Simulation summary

1. β-Si3N4, (C_Si–C_Si) defect complex, net spin 1 μB at charge +1 and 0 μB at charge 0, in a metastable form at charge 0: DD-r2SCAN (remark: the pair isn't bound at some charges; such barriers missed their lab check, and real ones can be far lower) non-radiative hole-capture barrier by Marcus theory, starting from charge state 0 0.22 eV
2. reduced-density amorphous InGaZnO4 (ρ = 5.24 g cm⁻³), O vacancy holding one H (charge 0; as H on metal; the missing O was bonded to 2 In and 1 Ga; nearest metals Ga at 2.0 Å, In at 2.3 Å, In at 2.9 Å, Ga at 3.0 Å and In at 3.5 Å): DFT (r2SCAN) (remark: not checked against measurements; a learned potential made the glass; it may ionize in a larger cell; this form is never the stable one in HSE06) rms width of the whole ESR spectrum from In, Ga and H hyperfine coupling 460.5 mT, root-mean-square width of the entire electron spin resonance spectrum arising from indium, gallium and hydrogen hyperfine interactions (neglecting the nucleus that broadens it most) 48.3 mT, PR_spin (fraction of cell, ≈170 atoms) 0.041
3. the reaction Al(CH3CH(CH2)CH3)I2* → AlI2* + CH3CH(CH2)CH3* on Al/Cu-terminated θ-CuAl2(101): rev-vdW-DF2 (remark: this method missed its lab check) barrier height from the adsorbed reactant to the transition state 0.72 eV, apparent activation barrier, referenced to the gas-phase reactant -1.22 eV
4. 4H-SiC, complex formed by a vanadium-for-Si substitution and H at an interstitial site, in its lowest form at each charge: DD-r2SCAN (remark: not checked against measurements) P_min (q = 0), lowest principal value of the elastic dipole tensor Pij (P > 0 for expansion) 6.5 eV, P2 (q = 0), elastic dipole tensor eigenvalue with P1 ≤ P2 ≤ P3 (positive for expansion) 14.3 eV, maximum eigenvalue of the elastic dipole tensor Pij for q = 0 (positive = expansive) 14.7 eV
5. amorphous In-Ga-Zn-O (In:Ga:Zn = 10:1:1), In atom (neighbours O at 2.12, 2.14, 2.15, 2.18, 2.30 and 2.33 Å; nearest metal Zn at 2.93 Å; 3.96 Å from the defect) at an O vacancy (charge +2; the missing O was bonded to 4 In; nearest metals In at 2.1 Å, In at 2.2 Å, In at 2.5 Å, In at 2.7 Å and In at 3.0 Å): r2SCAN ΔSCF (remark: not checked against measurements; a learned potential made the glass; includes a lasting rearrangement of the glass; without the cell's charged background, about 0.2 eV higher per unit of positive charge) In 3d BE shift vs. mean In BE of the defect-free film -0.19 eV
6. freestanding ZrO2 membrane with (100) faces and 6 cation layers, derived from the centrosymmetric Pbcn polymorph, indexed on a 5.0 × 5.6 × 5.2 Å cell, in-plane lattice relaxed, with areas as cut, bare: r2SCAN+rVV10 (remark: not checked against measurements; the Pbcn crystal isn't quite a minimum; the film left that phase as it relaxed, and what it became depends on the search) avg. bond length of surface O (CN = 2) 1.98 angstrom, average q_Bader of surface O bound to 2 cations -1.21 e, avg. bond length of surface O (CN = 4) 2.25 angstrom, average q_Bader of surface O bound to 4 cations -1.39 e
7. one excess Sb atom in hydrogenated a-Si with 10% H, charge +1, mean over cells: r2SCAN+rVV10 on r2SCAN geometries (remark: not checked against measurements; a learned potential made the glass; a saddle is unconfirmed; a lower path may be missing; the glass settles at the lowest site, which raises the barrier) overall barrier to travel 10 Å from the most stable position 3.23 eV
8. α-cristobalite SiO2(101) surface with 4.9 single silanol groups per nm², band of the bend of OH bonded to C and Hf (the lower in wavenumber of 2 such; one mode per cell) at the reacting site after the step O-HfCl3* + glycol → O-HfCl2(OCH2CH2OH)* + HCl (earlier: HfCl4 binds at O-H and loses Cl as HCl), 1.6 nm² cell: rev-vdW-DF2 (remark: such values missed their lab check in r2SCAN+rVV10; the product may have lower forms; less sure, as it couples to atoms that were held) ν̃_harm 429 cm^-1
9. near-interfacial O_i defect in a SiO2/Si3N4 stack, 3.0 Å into the amorphous SiO2 from interface 1, bonded to 2 Si at charge 0, bonded to 2 Si at charge -2, Fermi level at the VBM of amorphous Si3N4, against O2 molecules: hybrid DFT (HSE06) (remark: one site in one model; the defect moves or rebonds away from this site; not checked against measurements) E_form(q = 0) 1.12 eV
10. amorphous In-Ga-O with In:Ga = 1:2, O atom (bonded to 1 In and 2 Ga; to 1 In and 3 Ga without the defect; 2.28 Å from the defect) at an O vacancy (charge +2; the missing O was bonded to 3 In and 1 Ga; nearest metals Ga at 2.3 Å, In at 2.3 Å, In at 2.4 Å, In at 2.7 Å and Ga at 2.9 Å): DFT (r2SCAN) (remark: not checked against measurements; a learned potential made the glass; without the cell's charged background, about 0.2 eV higher per unit of positive charge; with the core hole its sign may differ) initial-state O 1s core-level binding energy shift relative to the O average in the defect-free film -0.05 eV, O 1s binding energy shift without final-state effects, relative to the same atom in the absence of the defect -0.27 eV
11. gaseous Mg(NH2)(OiPr), name: amido(isopropoxo)magnesium: G0W0@ωB97X-D3(BJ)//ωB97X-D3(BJ) binding energy of occupied level 1, counted from the highest, with levels of like energy grouped 9.0 eV
12. a 3-atom Sn cluster on bare Ge(100), with buckled dimers (p(2×2)), unreacted with the surface: r2SCAN+rVV10 (remark: this method missed its lab check; the flat form isn't level) energy of the non-flat (heaped or upright) geometry referenced to the flat-lying geometry 1.80 eV